Au3Ag2MgBa [C2]
functional: GGA-PBEsol
formation energy per atom: -0.41 eV/atom

YbKBr3 [Pm-3m]
functional: MACE-MPA-0 (machine-learned potential)
formation energy per atom: -2.09 eV/atom